DFT results

Q: What does DFT-r2SCAN give for an In atom (bonded to 6 O; 3.76 Å from the defect) at an O vacancy (charge +2; the missing O was bonded to 3 In; nearest metals In at 2.1 Å, In at 2.1 Å, In at 2.7 Å, Zn at 3.0 Å and In at 3.8 Å) in amorphous oxide of In and Zn in the atomic ratio 5:1 (remark: not checked against measurements; a learned potential made the glass; without the cell's charged background, about 0.2 eV higher per unit of positive charge; with the core hole its sign may differ)?
A: The initial-state In 1s binding-energy shift (relative to its element's mean in the defect-free film) is -0.04 eV and the initial-state In 1s binding-energy shift (relative to the same atom without the defect) is 0.07 eV.

Task: estimate the DFT-r2SCAN result for an In atom (bonded to 6 O; 3.78 Å from the defect) at an O vacancy (charge +2; the missing O was bonded to 3 In; nearest metals In at 1.8 Å, In at 2.1 Å, In at 2.5 Å, In at 3.3 Å and Ga at 3.3 Å) in amorphous oxide of In and Ga in the atomic ratio 2:1 (remark: not checked against measurements; a learned potential made the glass; includes a lasting rearrangement of the glass; without the cell's charged background, about 0.2 eV higher per unit of positive charge; with the core hole its sign may differ).
Answer: initial-state In 1s binding-energy shift (relative to its element's mean in the defect-free film) -0.12 eV and initial-state In 1s binding-energy shift (relative to the same atom without the defect) -0.38 eV